Within DFT (r2SCAN), an O atom (bonded to 2 Ga and 2 Zn; 3.72 Å from the defect) at interstitial H (charge +1; as a hydroxyl; nearest metals Ga at 2.4 Å, Zn at 2.4 Å, In at 3.1 Å, Ga at 3.3 Å and Ga at 3.3 Å) in amorphous InGaZnO4 of low density (5.24 g/cm³) (remark: such values missed their lab check; a learned potential made the glass) is found to have a quadrupole coupling C_Q of ¹⁷O of 3.71 MHz and a field-gradient asymmetry η of 0.28.